DFT-r2SCAN gives KCdB3O6 (space group C2/c) a compression modulus of 45 GPa. DFT-r2SCAN gives ordered Hf0.5Zr0.5 (space group P-6m2) a compression modulus of 105 GPa. DFT-r2SCAN gives YGe2 (space group Cmmm) a compression modulus of 78 GPa. DFT-r2SCAN predicts that Lu2Fe3Al (space group R-3m) has a compression modulus of 96 GPa. DFT-r2SCAN predicts that HfTaN2 (space group Pbcm) has a compression modulus of 312 GPa. DFT-r2SCAN predicts that K2NiF4-type Rb2MgF4 has a compression modulus of 47 GPa. r2SCAN+rVV10 gives RbInH2 (space group Cmcm) a compression modulus of 17 GPa. DFT-r2SCAN gives PrCoSb2 (space group P4/nmm) a compression modulus of 73 GPa. DFT-r2SCAN predicts that BeIn2SiN4 (space group I-4) has a compression modulus of 180 GPa. DFT-r2SCAN gives YRh3C (space group Pm-3m) a compression modulus of 213 GPa. DFT-r2SCAN gives Pd3Cu3Ga2 (space group P-4m2) a compression modulus of 167 GPa. DFT-r2SCAN gives Na3SmCl6 (space group R3) a compression modulus of 23 GPa. r2SCAN+rVV10 gives AlSiP3 (space group Pnma) a compression modulus of 94 GPa. DFT-r2SCAN predicts that Gd2Zr2N3 (space group C2/m) has a compression modulus of 152 GPa. DFT-r2SCAN predicts that Hf2Co3Ni4 (space group C2/m) has a compression modulus of 198 GPa. r2SCAN+rVV10 predicts that Au8Sn3 (space group C2/m) has a compression modulus of 108 GPa. DFT-r2SCAN predicts that ErWC2 (space group Pnma) has a compression modulus of 224 GPa. DFT-r2SCAN gives Mn3Au11 (space group C2/m) a compression modulus of 142 GPa. r2SCAN+rVV10 predicts that LiPtSb2 (space group P-3m1) has a compression modulus of 55 GPa. DFT-r2SCAN predicts that La2Zr2N3 (space group C2/m) has a compression modulus of 126 GPa. DFT-r2SCAN predicts that Y3VO6 (space group Cmc21) has a compression modulus of 145 GPa. r2SCAN+rVV10 predicts that SrZnBi2 (space group I4/mmm) has a compression modulus of 39 GPa. r2SCAN+rVV10 predicts that SrPb2Bi (space group P4/mmm) has a compression modulus of 43 GPa. DFT-r2SCAN gives Ni3P-type Ta3Ge a compression modulus of 211 GPa.